RbK2Nb3O9 [P3m1, trigonal] by hybrid DFT (HSE06) -> mixing energy relative to KNbO3 and RbNbO3 in the R3m structure 2.369 meV/atom